monoclinic HfO2 in P21/c, Ta on Hf's site next to Zr on Hf's site, charge -1, spin 1, about C1 symmetry, nucleus: O with 3 Hf at 2.12 to 2.24 Å and 1 Ta at 2.20 Å, 2.2 Å from the atom with the most spin by r2SCAN on HSE06 geometries (remark: in a test radical the isotropic part was over 25% off the all-electron value) => isotropic ¹⁷O HFCC -2.15 MHz, ¹⁷O anisotropic HFCC A_aniso (A∥ = A_iso + 2A_aniso) -2.54 MHz
HfZrO4 in Pc, N on O's site next to W on Hf's site, polar orthorhombic phase, Hf and Zr in alternate (001) planes, charge 0, spin 1/2, on the O site with 2 Hf and 1 Zr at a mean 2.11 Å, about C1 symmetry, nucleus: O with 1 W at 2.09 Å, 2 Zr at 2.14 to 2.28 Å and 1 Hf at 2.38 Å, 2.09 Å from the atom with the most spin by DD-PBE0 on HSE06 geometries => isotropic ¹⁷O HFCC -1.29 MHz, ¹⁷O anisotropic HFCC A_aniso (A∥ = A_iso + 2A_aniso) -4.16 MHz, oxygen-17 quadrupole coupling constant (QCC) -2.20 MHz, atomic spin population (Voronoi partitioning) 0.032 electrons